Simulation summary

| Formula | Case | Theory | Remark | Result |
|---|---|---|---|---|
| an isolated pair of neutral O and Ne atoms | lowest electronic state found, spin-unrestricted | scalar-relativistic r2SCAN | - | S² expectation value at an internuclear distance of 0.07 Å 0.00; S² expectation value at an internuclear distance of 0.1 Å 0.00; S² expectation value at an internuclear distance of 0.125 Å 0.00; S² expectation value at an internuclear distance of 0.15 Å 0.00; S² expectation value at an internuclear distance of 0.2 Å 2.02; S² expectation value at an internuclear distance of 0.25 Å 2.02 |
| intermediate in the gas-phase exchange of ligands between NbBr5 and BH3 to give NbHBr4 and BH2Br | singlet, with both the old and the new bonds | PW6B95-D3(BJ)//ωB97X-D3(BJ) | not checked against measurements | ΔH_298 with respect to the isolated reactants -84.5 kJ/mol |